Calculated properties

Crystal	Symmetry	System	Theory	Remark	Result
FrSrF3	Pm-3m	neutral F vacancy, 35-atom cell	HSE06	-	calculated max. energy gap near E_F 6.272 eV; calculated HOMO-LUMO gap 1.010 eV; net μ_spin per cell 1 μ_B; largest atomic spin magnetic moment 0.026 μ_B
Ga2Al4P3As3	Pm	S substituting for As (site 3 of 3), 1 in 6	PBEsol	-	calculated max. energy gap near E_F 1.211 eV; calculated HOMO-LUMO gap 0.000 eV
Al3InB2P6	P3m1	-	HSE06	-	calculated max. energy gap near E_F 0.218 eV; calculated HOMO-LUMO gap 0.218 eV
In6Te2Se3S	P3m1	Pb incorporated on the In sublattice (site 6 of 6), on 1 of 18 sublattice sites	SCAN	-	calculated max. energy gap near E_F 0.392 eV; calculated HOMO-LUMO gap 0.000 eV
NaZr2TiF11	C2/m	-	HSEsol	-	calculated max. energy gap near E_F 6.658 eV; calculated HOMO-LUMO gap 1.353 eV; largest atomic spin magnetic moment 1.658 μ_B
scheelite-type WBaO4	-	Ru incorporated on the W sublattice, on 1 of 8 sublattice sites	BLYP	doubtful	calculated max. energy gap near E_F 1.986 eV
Al5P2AsSb2	Imm2	neutral As-on-Sb antisite, 70-atom cell	B3PW91	-	calculated max. energy gap near E_F 1.872 eV; calculated HOMO-LUMO gap 1.872 eV
HgCd5SSe5	R3	Sb incorporated on the Se sublattice (site 2 of 3), on 1 of 20 sublattice sites	r2SCAN+rVV10	-	calculated max. energy gap near E_F 0.305 eV; calculated HOMO-LUMO gap 0.305 eV